First-principles data

Au3Sn2Pb in R32; r2SCAN; density: 12.01 g/cm^3; ⟨d_NN⟩: 2.837 Å; unit-cell parameter a: 7.661 Å; average distance from the Au site to its 8 nearest neighbors: 2.893 Å
K2MgPbTe4 in I-42m; HSE06; density: 4.810 g/cm^3; ⟨d_NN⟩: 3.060 Å; unit-cell parameter a: 8.760 Å; unit cell dimension c: 7.378 Å; average distance from the Pb site to its 4 nearest neighbors: 2.850 Å
HfZr3Zn4 in Im-3m; r2SCAN; density: 8.153 g/cm^3; ⟨d_NN⟩: 2.869 Å; unit-cell parameter a: 6.625 Å; average distance from the Zr site to its 12 nearest neighbors: 3.016 Å
tetragonal Ca1 Cu1 Y2 in P4/mmm; r2SCAN; density: 4.002 g/cm^3; ⟨d_NN⟩: 3.125 Å; unit-cell parameter a: 3.537 Å; unit cell dimension c: 9.334 Å; average distance from the Ca site to its 12 nearest neighbors: 3.800 Å
Y2Tl2Te3S in Cm; PBEsol; density: 6.732 g/cm^3; ⟨d_NN⟩: 2.986 Å; unit-cell parameter a: 15.94 Å; b lattice parameter: 4.261 Å; unit cell dimension c: 7.359 Å; interaxial angle β in the conventional cell: 98.57 °
tetragonal Ag1 As1 Li2 S4 in I-42m; r2SCAN; density: 3.247 g/cm^3; ⟨d_NN⟩: 2.286 Å; unit-cell parameter a: 5.642 Å; unit cell dimension c: 10.44 Å; average distance from the Ag site to its 8 nearest neighbors: 3.211 Å
hexagonal titanium diarsenide (TiAs₂) in P6₄22; PBEsol; density: 6.850 g/cm^3; ⟨d_NN⟩: 2.661 Å; unit-cell parameter a: 4.968 Å; unit cell dimension c: 6.726 Å; average distance from the Ti site to its 10 nearest neighbors: 2.786 Å
LaPtO4 in P-1; PBEsol; density: 7.812 g/cm^3; ⟨d_NN⟩: 1.847 Å; unit-cell parameter a: 3.981 Å; b lattice parameter: 4.112 Å; unit cell dimension c: 5.923 Å; average distance from the Pt site to its 4 nearest neighbors: 1.942 Å
orthorhombic Ba1 Cd1 Mg1 Sb2 in F222; r2SCAN; density: 5.542 g/cm^3; ⟨d_NN⟩: 3.078 Å; mean bond length at the Mg site for 8-fold coordination: 3.064 Å; mean bond length at the Cd site for 8-fold coordination: 3.064 Å
Hg4SSe3 in R-3m; PBEsol; density: 10.05 g/cm^3; ⟨d_NN⟩: 2.795 Å; unit-cell parameter a: 3.968 Å; unit cell dimension c: 38.96 Å; average distance from the Hg site to its 6 nearest neighbors: 2.808 Å
hexagonal Lu1 P1 Pt1 in P-6m2; r2SCAN; density: 12.22 g/cm^3; ⟨d_NN⟩: 2.574 Å; unit-cell parameter a: 4.071 Å; unit cell dimension c: 3.798 Å; average distance from the Lu site to its 12 nearest neighbors: 3.022 Å
triclinic F5 Sr1 Y1 in P-1; PBEsol; density: 3.857 g/cm^3; ⟨d_NN⟩: 2.211 Å; unit-cell parameter a: 3.616 Å; b lattice parameter: 4.563 Å; unit cell dimension c: 7.722 Å; average distance from the Y site to its 4 nearest neighbors: 2.182 Å
monoclinic Au2 Zn1 in C2/m; PBEsol; density: 16.03 g/cm^3; ⟨d_NN⟩: 2.693 Å; mean bond length at the Zn site for 12-fold coordination: 2.774 Å
cubic Ba2 Mo1 O6 Sr1 in Fm-3m; HSE06; density: 5.822 g/cm^3; ⟨d_NN⟩: 2.181 Å; unit-cell parameter a: 8.583 Å; average distance from the Sr site to its 6 nearest neighbors: 2.386 Å
hexagonal Cu3 Ir3 V2 in P-6m2; r2SCAN; density: 13.89 g/cm^3; ⟨d_NN⟩: 2.600 Å; unit-cell parameter a: 5.345 Å; unit cell dimension c: 4.201 Å; average distance from the Cu site to its 12 nearest neighbors: 2.638 Å
monoclinic S4 Se2 Zr3 in C2/m; r2SCAN+D3(BJ); density: 4.335 g/cm^3; ⟨d_NN⟩: 2.577 Å; unit-cell parameter a: 13.68 Å; b lattice parameter: 3.708 Å; unit cell dimension c: 8.742 Å; interaxial angle β in the conventional cell: 104.7 °